crystal  space group  functional  result
AlRuTi$_{2}$  P4/mmm, No. 123  MACE-MPA-0 (machine-learned potential)  VRH shear modulus G 47.23 GPa; E$_{VRH}$ 126.0 GPa; C$_{11}$ 178.1 GPa; C$_{12}$ 126.8 GPa; C$_{13}$ 102.5 GPa; C$_{33}$ 137.9 GPa
K3BiO3  P213  MACE-MPA-0 (machine-learned potential)  VRH shear modulus G 11.12 GPa; E$_{VRH}$ 28.80 GPa; C$_{11}$ 35.81 GPa; C$_{12}$ 17.09 GPa; C$_{44}$ 12.48 GPa; Poisson's ratio (Voigt–Reuss–Hill average) 0.294
Rb$_{2}$O$_{6}$IBr  R3m, No. 160  SevenNet-l3i5 (machine-learned potential)  VRH shear modulus G 9.34 GPa; E$_{VRH}$ 23.72 GPa; C$_{11}$ 36.29 GPa; C$_{12}$ 13.00 GPa; C$_{13}$ 11.11 GPa; C$_{33}$ 19.29 GPa
Ga$_{2}$BSbP$_{2}$  P1, No. 1  PET-MAD-S 1.6 (machine-learned potential)  VRH shear modulus G 61.92 GPa; E$_{VRH}$ 149.5 GPa; maximum zone-centre vibrational frequency of the computational cell 628.9 1/cm; mixing energy relative to Ga$_{2}$BP$_{3}$ and Ga$_{2}$BSb$_{3}$ in the Cc structure 80.35 meV/atom; Poisson's ratio (Voigt–Reuss–Hill average) 0.208; empirical Vickers hardness estimate 9.349 GPa
Nb$_{2}$TaN$_{3}$  R32, No. 155  MACE-MPA-0 (machine-learned potential)  VRH shear modulus G 175.6 GPa; E$_{VRH}$ 460.4 GPa; mixing energy relative to TaN and NbN in the P-6m2 structure 2.989 meV/atom
InGa5Te5Se  Cm  MACE-MPA-0+D3(BJ) (machine-learned potential)  VRH shear modulus G 15.60 GPa; E$_{VRH}$ 39.41 GPa; Poisson's ratio (Voigt–Reuss–Hill average) 0.263
AlFeMo  I4mm, No. 107  EAM (force field)  VRH shear modulus G 36.74 GPa; E$_{VRH}$ 98.66 GPa; C$_{11}$ 184.3 GPa; C$_{12}$ 102.1 GPa; C$_{13}$ 101.8 GPa; C$_{33}$ 92.51 GPa
Ni$_{2}$GeSi  P2$_{1}$/m, No. 11  PET-OMat-S (machine-learned potential)  VRH shear modulus G 55.37 GPa; E$_{VRH}$ 147.4 GPa
NiPtFe  P3m1, No. 156  EAM (force field)  VRH shear modulus G 47.60 GPa; E$_{VRH}$ 130.6 GPa; C$_{11}$ 272.6 GPa; C$_{12}$ 147.2 GPa; C$_{13}$ 109.0 GPa; C$_{33}$ 261.2 GPa
Sc$_{2}$AgNaTe$_{2}$Se$_{2}$  P4/mmm, No. 123  PET-MAD-S 1.6 (machine-learned potential)  VRH shear modulus G 32.65 GPa; E$_{VRH}$ 84.06 GPa; C$_{11}$ 120.7 GPa; C$_{12}$ 37.63 GPa; C$_{13}$ 32.23 GPa; C$_{33}$ 149.5 GPa
AgCu$_{3}$Ru$_{4}$  R-3m, No. 166  PET-OMAD-S (machine-learned potential)  VRH shear modulus G 76.27 GPa; E$_{VRH}$ 205.8 GPa; C$_{11}$ 363.4 GPa; C$_{12}$ 228.5 GPa; C$_{13}$ 130.5 GPa; C$_{33}$ 357.1 GPa
Al$_{3}$YN$_{4}$  Cmmm, No. 65  GGA-PBE  VRH shear modulus G 136.7 GPa; E$_{VRH}$ 336.7 GPa; Poisson's ratio (Voigt–Reuss–Hill average) 0.232; longitudinal sound speed in the polycrystalline material 9.197 km s⁻¹; polycrystalline transverse sound velocity 5.436 km s⁻¹; elastic Debye temperature θ$_{D}$ 828.5 K
Ca2SnO4  Pbam  MACE-MPA-0 (machine-learned potential)  VRH shear modulus G 60.78 GPa; E$_{VRH}$ 155.7 GPa; Poisson's ratio (Voigt–Reuss–Hill average) 0.281; longitudinal sound speed in the polycrystalline material 6.573 km s⁻¹; polycrystalline transverse sound velocity 3.628 km s⁻¹; elastic Debye temperature θ$_{D}$ 505.4 K
Mo$_{2}$WTa$_{2}$  C2/m, No. 12  PET-OMAD-S (machine-learned potential)  VRH shear modulus G 76.28 GPa; E$_{VRH}$ 206.4 GPa; Poisson's ratio (Voigt–Reuss–Hill average) 0.353; longitudinal sound speed in the polycrystalline material 4.718 km s⁻¹; polycrystalline transverse sound velocity 2.247 km s⁻¹; elastic Debye temperature θ$_{D}$ 297.3 K
NaBiSeTe  R3m  SevenNet-0 (machine-learned potential)  VRH shear modulus G 12.69 GPa; E$_{VRH}$ 33.27 GPa; C$_{11}$ 51.44 GPa; C$_{12}$ 21.95 GPa; C$_{13}$ 20.18 GPa; C$_{33}$ 39.63 GPa
Cs2CaZnBr6  Fm-3m  PET-MAD-S 1.6 (machine-learned potential)  VRH shear modulus G 13.37 GPa; E$_{VRH}$ 34.23 GPa; C$_{11}$ 42.06 GPa; C$_{12}$ 17.85 GPa; C$_{44}$ 14.29 GPa
Al4MgZnO8  F-43m  PBE+D3  VRH shear modulus G 93.59 GPa; E$_{VRH}$ 240.0 GPa; maximum zone-centre vibrational frequency of the computational cell 758.0 1/cm; mixing energy relative to Al$_{2}$ZnO$_{4}$ and Al$_{2}$MgO$_{4}$ in the Fd-3m structure -1.437 meV/atom; Poisson's ratio (Voigt–Reuss–Hill average) 0.282; longitudinal sound speed in the polycrystalline material 8.799 km s⁻¹
CuAgF$_{4}$  P2$_{1}$/c, No. 14  PET-MAD-S 1.6 (machine-learned potential)  VRH shear modulus G 13.36 GPa; E$_{VRH}$ 33.60 GPa; Poisson's ratio (Voigt–Reuss–Hill average) 0.258; longitudinal sound speed in the polycrystalline material 2.782 km s⁻¹; polycrystalline transverse sound velocity 1.589 km s⁻¹; elastic Debye temperature θ$_{D}$ 223.9 K
BiSbSeTe$_{2}$  Pm, No. 6  PET-OMAD-S+D3(BJ) (machine-learned potential)  VRH shear modulus G 22.40 GPa; E$_{VRH}$ 58.23 GPa
Co$_{2}$WHfSi$_{2}$  Pmc2$_{1}$, No. 26  PET-OMat-S (machine-learned potential)  VRH shear modulus G 117.1 GPa; E$_{VRH}$ 297.1 GPa
B3C6P2N  P1  PET-OMAD-S (machine-learned potential)  VRH shear modulus G 281.4 GPa; E$_{VRH}$ 634.3 GPa; maximum zone-centre vibrational frequency of the computational cell 1123 1/cm; mixing energy relative to BC$_{2}$N and BC$_{2}$P in the Pmm2 structure 105.6 meV/atom
GaInSeTe  R3m, No. 160  PET-OMAD-S+D3(BJ) (machine-learned potential)  VRH shear modulus G 20.09 GPa; E$_{VRH}$ 50.50 GPa; C$_{11}$ 74.11 GPa; C$_{12}$ 24.33 GPa; C$_{13}$ 16.71 GPa; C$_{33}$ 53.40 GPa
Ge$_{5}$Si$_{9}$  Imm2, No. 44  GGA-PBEsol  VRH shear modulus G 56.18 GPa; E$_{VRH}$ 136.9 GPa
Ti$_{6}$WTaC$_{8}$  P2/m, No. 10  GFN1-xTB (tight binding)  VRH shear modulus G 158.6 GPa; E$_{VRH}$ 400.1 GPa; maximum zone-centre vibrational frequency of the computational cell 648.5 1/cm; mixing energy relative to WTi$_{3}$C$_{4}$ and TaTi$_{3}$C$_{4}$ in the R-3m structure -61.79 meV/atom; Poisson's ratio (Voigt–Reuss–Hill average) 0.262; longitudinal sound speed in the polycrystalline material 7.733 km s⁻¹